Simulation summary

## Ru(CO)5 adsorbed on Ru(0001) with a precoverage of 3.8 CO nm⁻², simulation cell of 1.59 nm² in the surface plane
rev-vdW-DF2 results
remark: a ligand is bound by another atom than usual; it may split as it lands
d_min(Ru_ads-Ru_surf): 2.70 Å
shortest interfacial C–Ru bond, adsorbate C to surface Ru: 1.87 Å
shortest interfacial O–Ru bond, adsorbate O to surface Ru: 2.22 Å
longest Ru-O bond length in the adsorbate: 2.35 Å
longest C-O bond length in the adsorbate: 1.24 Å
longest Ru-C bond length in the adsorbate: 2.02 Å